First-principles data

crystal	space group	theory	result
NpSrLi2Se4	P2/m	HSE06	calculated least direct gap 2.05 eV
Rh4Ni2Zr2B	I4/mmm	r2SCAN	mean Bader basin volume (Zr) 12.2 Å³; mean Bader basin volume (Ni) 12.4 Å³; mean Bader basin volume (Rh) 16.8 Å³; mean Bader basin volume (B) 6.2 Å³